DFT results

According to r2SCAN+rVV10, a freestanding (-111)-oriented monoclinic ZrO2 (P21/c) thin film with a thickness of 5 cation layers (O → NH substitution, 4 per 44 Å² on each side) (remark: not checked against measurements) has a change from the bulk in the spacing between cation layers 1 and 2 (counted from the surface, mean of both faces) of -0.6 % and a change from the bulk in the spacing between cation layers 2 and 3 (counted from the surface, mean of both faces) of 0.6 %.

According to r2SCAN+rVV10, a polar o-phase (Pca21) Hf0.5Zr0.5O2 (001) film with 6 layers of metal ions and vacuum on both sides (c as the polar axis, Hf and Zr alternating plane by plane, 1 by 2 supercell of area 53 Å² with 1 O²⁻ shifted to its positive face from its negative face) (remark: not checked against measurements; it may have no barrier to the lower form; only metastable) has a change from the bulk in the spacing between cation layers 1 and 2 (counted from the polarization's positive face) of 1.2 %, a change from the bulk in the spacing between cation layers 2 and 3 (counted from the polarization's positive face) of -1.3 %, a change from the bulk in the spacing between cation layers 3 and 4 (counted from the polarization's positive face) of -1.1 %, a change from the bulk in the spacing between cation layers 4 and 5 (counted from the polarization's positive face) of 0.4 % and a change from the bulk in the spacing between cation layers 5 and 6 (counted from the polarization's positive face) of 7.1 %.

At the r2SCAN+rVV10 level, a polar o-phase (Pca21) HfO2 (111) film with 5 layers of metal ions and vacuum on both sides (polar axis along c, 1×2 supercell, 1 O²⁻ transferred from the negative to the positive surface per 90 Å²) (remark: not checked against measurements) shows a change from the bulk in the spacing between cation layers 1 and 2 (counted from the polarization's positive face) of 0.7 %, a change from the bulk in the spacing between cation layers 2 and 3 (counted from the polarization's positive face) of -0.2 %, a change from the bulk in the spacing between cation layers 3 and 4 (counted from the polarization's positive face) of 0.1 % and a change from the bulk in the spacing between cation layers 4 and 5 (counted from the polarization's positive face) of 0.0 %.